| Crystal | Space group | Functional | Result |
|---|---|---|---|
| Mo$_2$Hf$_2$C$_3$ | C2/m, #12 | r²SCAN | field gradient Vzz (Hf) 12.3 ×10²¹ V/m²; field gradient's asymmetry (Hf) 0.02; quadrupole coupling size (Hf) 1005 MHz; highest NQR line (Hf) 215 MHz; field gradient Vzz (Mo) -10.9 ×10²¹ V/m²; field gradient's asymmetry (Mo) 0.15 |
| BiPbAgCl$_6$ | P$\bar{3}$1c, #163 | r2SCAN+rVV10 | field gradient Vzz (Ag) -0.07 ×10²¹ V/m²; field gradient's asymmetry (Ag) 0.00; field gradient Vzz (Pb) 2.19 ×10²¹ V/m²; field gradient's asymmetry (Pb) 0.00; field gradient Vzz (Bi) 2.12 ×10²¹ V/m²; field gradient's asymmetry (Bi) 0.00 |
| AlIn$_3$Ba$_3$ | C2/m, #12 | r²SCAN | field gradient Vzz (Al) 0.83 ×10²¹ V/m²; field gradient's asymmetry (Al) 0.60; quadrupole coupling size (Al) 2.95 MHz; highest NQR line (Al) 0.834 MHz |
| Ga$_2$RuLu | P2$_1$/m, #11 | r²SCAN | field gradient Vzz (Lu) -14.7 ×10²¹ V/m²; field gradient's asymmetry (Lu) 0.76; quadrupole coupling size (Lu) 1241 MHz; highest NQR line (Lu) 249 MHz; field gradient Vzz (Ru) -4.64 ×10²¹ V/m²; field gradient's asymmetry (Ru) 0.23 |